{"compound": "tetragonal Ni2PtTi", "space_group": "P4/mmm", "method": "PET-OMat-S (machine-learned potential)", "single-crystal elastic constant C44 [GPa]": 138.0, "polycrystalline Poisson's ratio ν (Hill average)": 0.290, "longitudinal wave velocity of the polycrystalline aggregate [km/s]": 5.540, "transverse acoustic velocity vT in polycrystalline form [km/s]": 3.011, "θD from elastic constants [K]": 425.8}
{"compound": "UGe3", "space_group": "Pm-3m", "method": "PBEsol", "single-crystal elastic constant C44 [GPa]": 94.29, "polycrystalline Poisson's ratio ν (Hill average)": 0.246, "longitudinal wave velocity of the polycrystalline aggregate [km/s]": 4.616, "transverse acoustic velocity vT in polycrystalline form [km/s]": 2.677, "θD from elastic constants [K]": 339.0}
{"compound": "MgCd6S7", "space_group": "R3m", "method": "PET-OMAD-S (machine-learned potential)", "single-crystal elastic constant C44 [GPa]": 14.38, "polycrystalline Poisson's ratio ν (Hill average)": 0.374, "longitudinal wave velocity of the polycrystalline aggregate [km/s]": 4.252, "transverse acoustic velocity vT in polycrystalline form [km/s]": 1.909, "θD from elastic constants [K]": 221.0}
{"compound": "tetragonal AgAl3CoPt", "space_group": "I4/mmm", "method": "PET-OMat-S (machine-learned potential)", "single-crystal elastic constant C44 [GPa]": 53.30, "polycrystalline Poisson's ratio ν (Hill average)": 0.370, "longitudinal wave velocity of the polycrystalline aggregate [km/s]": 4.510, "transverse acoustic velocity vT in polycrystalline form [km/s]": 2.046, "θD from elastic constants [K]": 282.0}
{"compound": "BaCoRhP2", "space_group": "I-4m2", "method": "PET-OMat-S (machine-learned potential)", "single-crystal elastic constant C44 [GPa]": 37.87, "polycrystalline Poisson's ratio ν (Hill average)": 0.311, "longitudinal wave velocity of the polycrystalline aggregate [km/s]": 4.285, "transverse acoustic velocity vT in polycrystalline form [km/s]": 2.244, "θD from elastic constants [K]": 279.2}
{"compound": "A-type O3Pu2", "method": "PBEsol", "single-crystal elastic constant C44 [GPa]": 59.39, "polycrystalline Poisson's ratio ν (Hill average)": 0.358, "longitudinal wave velocity of the polycrystalline aggregate [km/s]": 4.131, "transverse acoustic velocity vT in polycrystalline form [km/s]": 1.943, "θD from elastic constants [K]": 270.1}
{"compound": "BiScOS2", "space_group": "P4/nmm", "method": "MACE-MPA-0 (machine-learned potential)", "single-crystal elastic constant C44 [GPa]": 13.60, "polycrystalline Poisson's ratio ν (Hill average)": 0.335, "longitudinal wave velocity of the polycrystalline aggregate [km/s]": 4.342, "transverse acoustic velocity vT in polycrystalline form [km/s]": 2.161, "θD from elastic constants [K]": 267.2}
{"compound": "tetragonal In2Nb3Zn", "space_group": "P4/mmm", "system": "on the lattice of Zr3ZnIn2", "method": "SG4", "single-crystal elastic constant C44 [GPa]": 62.59, "polycrystalline Poisson's ratio ν (Hill average)": 0.272, "longitudinal wave velocity of the polycrystalline aggregate [km/s]": 4.173, "transverse acoustic velocity vT in polycrystalline form [km/s]": 2.334, "θD from elastic constants [K]": 284.3}
{"compound": "trigonal BeHg2Se2Te", "space_group": "P3m1", "method": "r2SCAN", "single-crystal elastic constant C44 [GPa]": 16.64, "polycrystalline Poisson's ratio ν (Hill average)": 0.338, "longitudinal wave velocity of the polycrystalline aggregate [km/s]": 3.293, "transverse acoustic velocity vT in polycrystalline form [km/s]": 1.628, "θD from elastic constants [K]": 181.1}
{"compound": "tetragonal AsBi2Ga3", "space_group": "P4/mmm", "method": "PET-OMAD-S (machine-learned potential)", "single-crystal elastic constant C44 [GPa]": 1.71, "polycrystalline Poisson's ratio ν (Hill average)": 0.451, "longitudinal wave velocity of the polycrystalline aggregate [km/s]": 2.650, "transverse acoustic velocity vT in polycrystalline form [km/s]": 0.792, "θD from elastic constants [K]": 95.02}
{"compound": "hexagonal LiTe2V", "space_group": "P63/mmc", "method": "PET-MAD-S 1.6 (machine-learned potential)", "single-crystal elastic constant C44 [GPa]": 31.74, "polycrystalline Poisson's ratio ν (Hill average)": 0.208, "longitudinal wave velocity of the polycrystalline aggregate [km/s]": 4.034, "transverse acoustic velocity vT in polycrystalline form [km/s]": 2.450, "θD from elastic constants [K]": 290.0}
{"compound": "Ga6BAs7", "space_group": "R3m", "method": "MACE-MPA-0 (machine-learned potential)", "single-crystal elastic constant C44 [GPa]": 31.22, "polycrystalline Poisson's ratio ν (Hill average)": 0.283, "empirical Vickers hardness estimate [GPa]": 5.345, "longitudinal wave velocity of the polycrystalline aggregate [km/s]": 4.802, "transverse acoustic velocity vT in polycrystalline form [km/s]": 2.643, "θD from elastic constants [K]": 311.5}
{"compound": "trigonal Al3Ga3P4Sb2", "space_group": "P3m1", "system": "on the lattice of Ga3Al3P4As2", "method": "PBEsol", "single-crystal elastic constant C44 [GPa]": 30.53, "polycrystalline Poisson's ratio ν (Hill average)": 0.344, "longitudinal wave velocity of the polycrystalline aggregate [km/s]": 5.703, "transverse acoustic velocity vT in polycrystalline form [km/s]": 2.782, "θD from elastic constants [K]": 336.7}
{"compound": "Li3CuF6", "space_group": "R3", "method": "SevenNet-0 (machine-learned potential)", "single-crystal elastic constant C44 [GPa]": 18.74, "polycrystalline Poisson's ratio ν (Hill average)": 0.313, "longitudinal wave velocity of the polycrystalline aggregate [km/s]": 5.072, "transverse acoustic velocity vT in polycrystalline form [km/s]": 2.647, "θD from elastic constants [K]": 407.2}
{"compound": "rhombohedral F6IrMg", "space_group": "R-3", "method": "SevenNet-0 (machine-learned potential)", "single-crystal elastic constant C44 [GPa]": 37.27, "polycrystalline Poisson's ratio ν (Hill average)": 0.116, "longitudinal wave velocity of the polycrystalline aggregate [km/s]": 3.417, "transverse acoustic velocity vT in polycrystalline form [km/s]": 2.252, "θD from elastic constants [K]": 304.5}
{"compound": "tetragonal PbPt2Pu2", "space_group": "P4/mbm", "method": "PET-OMat-S (machine-learned potential)", "single-crystal elastic constant C44 [GPa]": 33.33, "polycrystalline Poisson's ratio ν (Hill average)": 0.353, "longitudinal wave velocity of the polycrystalline aggregate [km/s]": 2.975, "transverse acoustic velocity vT in polycrystalline form [km/s]": 1.417, "θD from elastic constants [K]": 166.3}
{"compound": "tetragonal PbPd5Sb", "space_group": "P4/mmm", "method": "PET-OMAD-S (machine-learned potential)", "single-crystal elastic constant C44 [GPa]": 56.31, "polycrystalline Poisson's ratio ν (Hill average)": 0.371, "longitudinal wave velocity of the polycrystalline aggregate [km/s]": 4.068, "transverse acoustic velocity vT in polycrystalline form [km/s]": 1.844, "θD from elastic constants [K]": 238.6}
{"compound": "tetragonal Co2Mo", "space_group": "I41/amd", "method": "PET-OMat-S (machine-learned potential)", "single-crystal elastic constant C44 [GPa]": 134.2, "polycrystalline Poisson's ratio ν (Hill average)": 0.301, "longitudinal wave velocity of the polycrystalline aggregate [km/s]": 6.047, "transverse acoustic velocity vT in polycrystalline form [km/s]": 3.227, "θD from elastic constants [K]": 468.2}
{"compound": "tetragonal Fe3Hf4Zn", "space_group": "P4/mmm", "method": "r2SCAN", "single-crystal elastic constant C44 [GPa]": 80.97, "polycrystalline Poisson's ratio ν (Hill average)": 0.271, "longitudinal wave velocity of the polycrystalline aggregate [km/s]": 4.772, "transverse acoustic velocity vT in polycrystalline form [km/s]": 2.674, "θD from elastic constants [K]": 352.9}
{"compound": "Cr2Ir3Zn", "space_group": "P4/mmm", "method": "MACE-MPA-0 (machine-learned potential)", "single-crystal elastic constant C44 [GPa]": 131.8, "polycrystalline Poisson's ratio ν (Hill average)": 0.278, "longitudinal wave velocity of the polycrystalline aggregate [km/s]": 5.307, "transverse acoustic velocity vT in polycrystalline form [km/s]": 2.944, "θD from elastic constants [K]": 409.6}
{"compound": "Mg2HgZnTe4", "space_group": "P3m1", "method": "SevenNet-0 (machine-learned potential)", "single-crystal elastic constant C44 [GPa]": 10.41, "polycrystalline Poisson's ratio ν (Hill average)": 0.358, "longitudinal wave velocity of the polycrystalline aggregate [km/s]": 3.166, "transverse acoustic velocity vT in polycrystalline form [km/s]": 1.488, "θD from elastic constants [K]": 154.2}
{"compound": "tetragonal AuTiTl2", "space_group": "P4/mmm", "method": "MACE-MPA-0 (machine-learned potential)", "single-crystal elastic constant C44 [GPa]": 20.86, "polycrystalline Poisson's ratio ν (Hill average)": 0.364, "longitudinal wave velocity of the polycrystalline aggregate [km/s]": 2.736, "transverse acoustic velocity vT in polycrystalline form [km/s]": 1.265, "θD from elastic constants [K]": 153.3}
{"compound": "hexagonal Co5FeGe3", "space_group": "P63/mcm", "method": "PET-OMat-S (machine-learned potential)", "single-crystal elastic constant C44 [GPa]": 27.21, "polycrystalline Poisson's ratio ν (Hill average)": 0.376, "longitudinal wave velocity of the polycrystalline aggregate [km/s]": 5.205, "transverse acoustic velocity vT in polycrystalline form [km/s]": 2.324, "θD from elastic constants [K]": 342.7}
{"compound": "tetragonal Al2CoFeMn2Ni2", "space_group": "P-4m2", "method": "PET-OMat-S (machine-learned potential)", "single-crystal elastic constant C44 [GPa]": 134.9, "polycrystalline Poisson's ratio ν (Hill average)": 0.293, "longitudinal wave velocity of the polycrystalline aggregate [km/s]": 6.458, "transverse acoustic velocity vT in polycrystalline form [km/s]": 3.494, "θD from elastic constants [K]": 510.0}